DFT results

## Sc6Hf2Zr (No. 187)
DFT-r2SCAN results
d ln M/d ln V: -0.35
bulk modulus of elasticity: 67.6 GPa

## SrIr (No. 166)
r2SCAN+rVV10 results
d ln M/d ln V: 0.30
bulk modulus of elasticity: 27.2 GPa

## FeCoNi6 (P4/mmm)
DFT-r2SCAN results
d ln M/d ln V: 0.38
bulk modulus of elasticity: 214 GPa

## Cr2Ni3B6 (No. 38)
DFT-r2SCAN results
d ln M/d ln V: 16.7
bulk modulus of elasticity: 249 GPa

## CrPd6Ga (No. 123)
DFT-r2SCAN results
d ln M/d ln V: 0.80
bulk modulus of elasticity: 172 GPa

## SmCr2Si2 (No. 139)
DFT-r2SCAN results
remark: 4f moments left out
d ln M/d ln V: 0.95
bulk modulus of elasticity: 99.0 GPa

## Mn2FeGe5 (No. 118)
DFT-r2SCAN results
d ln M/d ln V: 2.28
bulk modulus of elasticity: 82.9 GPa

## La4P2Te (No. 166)
r2SCAN+rVV10 results
d ln M/d ln V: 0.29
bulk modulus of elasticity: 53.1 GPa